Computed values

OFR2 gives Ta6S11Br (P3) (far pair) a D(E) averaged from about 0.4 eV below to about 0.4 eV above EF of 0.532 states/eV per atom.

DFT-HSE06 gives Cr₉WMo₃ (R3m) a D(E) averaged from about 0.4 eV below to about 0.4 eV above EF of 0.668 states/eV per atom and an alloy formation enthalpy from the R3̄m parent compounds W₄Cr₉ and Mo₄Cr₉ of 0.557 meV atom⁻¹.